DFT results

We ran DFT-PBEsol on H interstitial in a TiN(001)/monoclinic HfO2(010)/TiN(001) stack (1.7 Å from the electrode's outer plane at interface 1, 9.4×10¹³ per cm²) (remark: one site in one model; includes another atom's leaving its site; includes a wider rearrangement of the stack; not checked against measurements) and found that its formation energy at the Fermi energy of the electrode, using the H2 molecule as the chemical potential reference is -1.21 eV.
When an adlayer of atomic P on Mo/N-terminated β-Mo2N(001) (1.08 nm² cell) is calculated with optB88-vdW//rev-vdW-DF2 (remark: not checked against measurements), the average formation energy per adsorbate with respect to PH3 and H2 gases, 0.9 adsorbates/nm² is -2.43 eV, the average formation energy per adsorbate with respect to PH3 and H2 gases, 3.7 adsorbates/nm² is -2.21 eV, the average formation energy per adsorbate with respect to PH3 and H2 gases, 5.6 adsorbates/nm² is -1.96 eV, the average formation energy per adsorbate with respect to PH3 and H2 gases, 9.3 adsorbates/nm² is -1.28 eV, the average formation energy per adsorbate with respect to PH3 and H2 gases, 13.0 adsorbates/nm² is -0.91 eV and the average formation energy per adsorbate with respect to PH3 and H2 gases, 16.7 adsorbates/nm² is -0.67 eV.
We ran rev-vdW-DF2 on r²SCAN+rVV10 geometries on one HCl molecule in non-crystalline silicon oxycarbide containing 9 atom % C but no H (simulation cell Si42C10O64) (remark: not checked against measurements; the glass is a bond-switching model; for the intact gas, which may also react with the glass) and found that its ΔE_sol (free gas → lowest-energy site, negative if exothermic, median over 5 cells) is -0.48 eV.
When HfCl4 adsorbed on clean amorphous Al2O3 (1.11 nm² cell, gas at 10 Pa) is calculated with transition-state theory on ωB97M-V//r²SCAN+rVV10 (remark: not checked against measurements; one patch of a glass that a learned potential made), the log₁₀ of the equilibrium fractional surface coverage of the undissociated molecule at 250 °C, reactions excluded is 0.0.